Simulation summary

HSE06 run on monoclinic hafnium oxide, N–Sn defect pair (N_i–Sn_Hf), charge +2, spin 1/2, about C1 symmetry, nucleus: Hf with 7 O at 2.06 to 2.27 Å and 1 N at 2.38 Å, 2.38 Å from the atom with the most spin finished: integrated spin magnetization in the atom's Voronoi volume = -0.007 electrons, atomic p spin population ρ_p (PAW sphere) = -0.001 electrons, d contribution to the site's PAW-sphere spin magnetisation = -0.007 electrons